Calculations on orthorhombic BaSrHfS₄ (No. 65) (-0.5% biaxial strain parallel to (001)) with DFT-r2SCAN (remark: doubtful) yield an orientationally averaged effective hole mass (harmonic average) of 0.876 m₀.